DFT-r2SCAN gives orthorhombic Au4BaRb2Te4 (space group No. 25) an enthalpy of formation of -0.81 eV/atom.